DFT results

Si(001) + 2 N + 1 O + 1 H − 1 Si (structure 835105) / PBEsol / energy referenced to the starting point -1.38 eV
HfO2: polar orthorhombic HfO2 with 1 O, 1 Zr and 1 H added, and 1 Hf removed, in charge state −2, structure c0851c / PBEsol / energy referenced to the starting point 0.28 eV
SiC: 4H-SiC with 2 C added and 1 Si removed, structure cca0ca / PBEsol / energy referenced to the starting point -3.63 eV